Computed values

Task: estimate the PBE0-D3(BJ) on r2SCAN+rVV10 geometries result for the reaction Si-O + HBr → Si-Br + H-O of one molecule with one Si-O bond in HfSiO4 (amorphous) (at one 1.61 Å bond of the attacked SiO4 unit, selected for low transition-state energy, the leaving O bridging 1 Si and 1 Hf at an angle of 109°) (remark: barely checked against measurements; a learned potential made the glass; other bonds change too; probably about 0.2 eV too low, to judge by coupled cluster on molecules; the search is unsure in glasses with a metal; the molecule is no longer intact at the start; the attacked bond doesn't fully break; a higher saddle may lie on the way).
Answer: activation energy relative to the molecule's lowest-energy state next to the bond 0.57 eV

Task: estimate the r2SCAN+rVV10 result for the ligand transfer F* + Al(CH3)3 → CH3* + AlF(CH3)2, which hands CH3 to a top Al atom (originally bonded to 3 O and 3 F; already with 1 CH3 in place of as many F) on fluorinated α-Al2O3(0001), with 15.3 F per nm² (1.37 nm² cell) (remark: this method missed its lab check on barriers; a surface atom is also pulled from its site; other bonds change too).
Answer: E(TS) − E(adsorbed state) 2.10 eV, relative energy of the transition state, with the separated reactants as zero 1.64 eV and reverse barrier height referenced to the adsorbed products 1.36 eV